| crystal | symmetry | theory | result |
|---|---|---|---|
| TiFe4In | F-43m | r²SCAN | elastic stiffness constant C11 212 GPa; elastic stiffness constant C12 79.7 GPa; elastic stiffness constant C44 93.8 GPa |
| La2PtGe3 | #69 | r²SCAN | D_calc 8.22 g/cm^3 |
| AcGaHfO5 | C2/c | r²SCAN+SOC | VB spin splitting 0.00 meV; valence-band spin-splitting strength α_v 0.00 eV Å; spin splitting of the conduction band 0.00 meV; SOC-induced spin-splitting parameter α (conduction band) 0.00 eV Å |
| Ba3As14 | #14 | r²SCAN+rVV10 shifted to the HSE06 gap | refractive index at 589 nm in a direction 10° from the a axis 4.03; index of refraction along b at a wavelength of 589 nm 4.13; refractive index at 589 nm for light polarized nearly perpendicular to the ab plane 4.22 |
| LaMo2Ge2C | #123 | r²SCAN | real relative permittivity (n² − k²) at 633 nm 3.5; imaginary permittivity ε″ at 633 nm 22 |
| YMo2Fe2 | #139 | r²SCAN | bare intraband plasma frequency ħω_p 3.67 eV; lowest principal unscreened plasma frequency 3.24 eV; ħω of the lowest plasmon 15.93 eV; absorptance averaged over the solar spectrum in the opaque limit 42 %; light transmittance τ_v of a 10 nm layer 13 %; spectral width of the hyperbolic regime 0.00 eV |
| Ba7SiO4(BO3)3Br | P63mc | r²SCAN | Bader volume averaged over Ba sites 23.4 Å^3; Bader volume averaged over Si sites 2.8 Å^3; Bader volume averaged over B sites 1.7 Å^3; Bader volume averaged over O sites 15.6 Å^3; Bader volume averaged over Br sites 35.1 Å^3 |
| SrLaGa4 | #71 | r²SCAN | elastic stiffness constant C11 149 GPa; elastic stiffness constant C12 33.7 GPa; elastic stiffness constant C13 22.9 GPa; elastic stiffness constant C22 136 GPa; elastic stiffness constant C23 27.3 GPa; elastic stiffness constant C33 97.8 GPa |